{"formula": "Na2Cs3I3Br2", "sg": "I4/mmm, no. 139", "xc": "r2SCAN+rVV10", "effective mass of conduction electrons within the a–b plane [mₑ]": 0.37, "effective electron mass in the c direction [mₑ]": 0.34}
{"formula": "CuF3 (copper fluoride)", "sg": "C2/m, no. 12", "xc": "r2SCAN+rVV10", "a-axis electron effective mass [mₑ]": 6.1, "electron effective mass along b [mₑ]": 6.5}
{"formula": "Rb3DyHo2S6 (rubidium dysprosium holmium sulfide)", "sg": "C2/m, no. 12", "xc": "r2SCAN+rVV10", "a-axis electron effective mass [mₑ]": 0.48, "electron effective mass along b [mₑ]": 0.48, "me* (⊥ ab) [mₑ]": 0.66}
{"formula": "NiK6Si2O8", "sg": "P-1, no. 2", "xc": "r2SCAN+U", "conduction-band effective mass at 6° from [1−10] [mₑ]": 2.4, "effective mass of electrons at an angle of 9° to the normal of the ab plane [mₑ]": 4.1}
{"formula": "Tl3La2NdSe6 (thallium lanthanum neodymium selenide)", "sg": "C2/m, no. 12", "xc": "r2SCAN+rVV10", "a-axis electron effective mass [mₑ]": 0.74, "electron effective mass along b [mₑ]": 0.82, "me* (⊥ ab) [mₑ]": 2.6}
{"formula": "K2TlTaO4 (potassium thallium tantalum oxide)", "sg": "Fmm2, no. 42", "xc": "r²SCAN", "effective electron mass in the c direction [mₑ]": 1.6, "electron effective mass along b [mₑ]": 2.4, "a-axis electron effective mass [mₑ]": 3.9}
{"formula": "Rb2CdP2O6", "sg": "R-3m", "xc": "r²SCAN", "effective mass of conduction electrons within the a–b plane [mₑ]": 0.54, "effective electron mass in the c direction [mₑ]": 0.41}
{"formula": "KMn2InCl8 (potassium manganese indium chloride)", "sg": "C2/m, no. 12", "xc": "r2SCAN+U+rVV10", "electron effective mass along b [mₑ]": 0.69, "effective mass of electrons normal to the (100) plane [mₑ]": 0.72, "effective electron mass in the c direction [mₑ]": 0.87}